{"compound": "Th3Si5", "space_group": "P-62m", "method": "GGA-PBE", "net moment [μB/atom]": 0.00}
{"compound": "rubidium hexafluorotantalate", "space_group": "Fm-3m", "method": "GGA-PBE", "net moment [μB/atom]": 0.00}
{"compound": "V₅O₈", "space_group": "C2/m", "method": "r2SCAN+U", "net moment [μB/atom]": 0.69}
{"compound": "Rb₂HgF₄", "space_group": "I4/mmm", "method": "r2SCAN+rVV10", "net moment [μB/atom]": 0.00}
{"compound": "copper aluminum telluride", "space_group": "I-42d", "method": "r²SCAN", "net moment [μB/atom]": 0.00}
{"compound": "CaNiTc₂O₆", "space_group": "R3", "method": "r2SCAN+U", "net moment [μB/atom]": 0.20}
{"compound": "MgMn₂N₂", "space_group": "I4/mmm", "method": "r²SCAN", "net moment [μB/atom]": 0.00}
{"compound": "LaNiGa₂", "space_group": "Cmmm", "method": "r2SCAN+rVV10", "net moment [μB/atom]": 0.00}
{"compound": "BaHB₂O₄(OH)", "space_group": "P1", "method": "r²SCAN", "net moment [μB/atom]": 0.00}
{"compound": "Li9Ag3Bi4", "space_group": "P-43m", "method": "r²SCAN", "net moment [μB/atom]": 0.00}
{"compound": "Lu₂YH₄", "space_group": "R-3m", "method": "r²SCAN", "net moment [μB/atom]": 0.00}
{"compound": "cotunnite-type barium fluoride", "method": "HSE", "net moment [μB/atom]": 0.00}
{"compound": "RbLiCd₃S₄", "space_group": "Cm", "method": "r²SCAN", "net moment [μB/atom]": 0.00}
{"compound": "KTcBr5", "space_group": "C2/m", "method": "r2SCAN+rVV10", "remark": "the magnetic order is undecided", "net moment [μB/atom]": 0.43}
{"compound": "CdNi(CN)₂", "space_group": "P31m", "method": "r2SCAN+rVV10", "net moment [μB/atom]": 0.00}
{"compound": "KCrOF₂", "space_group": "P4/mmm", "method": "GGA-PBE", "net moment [μB/atom]": 0.60}